Computed values

At the r²SCAN level, orthorhombic Al2CTe (No. 33) shows a formation enthalpy of -0.29 eV atom⁻¹. According to r²SCAN, tetragonal Ba7Cd2Zn4Hf4O21 (No. 119) (temperature: 300) has a c-axis lattice thermal conductivity at 300 K from the Boltzmann transport equation with r2SCAN of 1.41 W m-1 K-1.